| formula | functional | remark | site-to-site standard deviation of the lowest H hopping barrier, metal-to-metal hops, q = -1 [eV] |
|---|---|---|---|
| interstitial hydrogen in low-density amorphous InGaZnO4 (5.24 g/cm³) | HSE06 | a learned potential made the glass; not checked against measurements; in r2SCAN it would probably ionise first at some sites | 0.28 |